DFT results

HfZrRuCo in F-43m by MACE-MPA-0 (machine-learned potential) → bulk modulus 158 GPa